Simulation summary

The neutral V_Zr defect in Zr2C in P-3m1 (27-atom supercell) was studied in r2SCAN meta-GGA, where its average displacement of first-nearest-neighbor atoms away from the defect site equals 0.148 angstrom and its max. displacement of host atoms equals 0.149 angstrom. Within r2SCAN meta-GGA, the neutral Ag_Y defect in Y3Pd3Ag2 in P63/mcm (32-atom supercell) is found to have an average displacement of first-nearest-neighbor atoms away from the defect site of -0.177 angstrom and a max. displacement of host atoms of 0.304 angstrom. A neutral O vacancy (site 2 of 2) in Nb2VO6 in P42/mnm (36-atom cell) was studied in r2SCAN meta-GGA (remark: not the ground state), where its average displacement of first-nearest-neighbor atoms away from the defect site equals 0.321 angstrom and its max. displacement of host atoms equals 0.390 angstrom. Within r2SCAN meta-GGA, the neutral V_In defect (site 5 of 6) in In6PAs4Sb in P3m1 (36-atom supercell) is found to have an average displacement of first-nearest-neighbor atoms away from the defect site of -0.525 angstrom and a max. displacement of host atoms of 0.627 angstrom. The neutral V_Cr defect in Cr2Co in I4/mmm (27-atom supercell) was studied in r2SCAN meta-GGA, where its average displacement of first-nearest-neighbor atoms away from the defect site equals -0.027 angstrom and its max. displacement of host atoms equals 0.144 angstrom. A neutral Pt-on-Mg antisite in Mg3Y3PtSi2 in P-62m (27-atom cell) was studied in r2SCAN meta-GGA, where its average displacement of first-nearest-neighbor atoms away from the defect site equals -0.048 angstrom and its max. displacement of host atoms equals 0.126 angstrom. Within r2SCAN meta-GGA, the neutral Ti_W defect in WTiC2 in Pmm2 (32-atom supercell) is found to have an average displacement of first-nearest-neighbor atoms away from the defect site of 0.040 angstrom and a max. displacement of host atoms of 0.073 angstrom. Within r2SCAN meta-GGA, the neutral V_As defect (7-fold site) in SrCaZn2As3 in P-1 (28-atom supercell) is found to have an average displacement of first-nearest-neighbor atoms away from the defect site of -0.053 angstrom and a max. displacement of host atoms of 0.358 angstrom.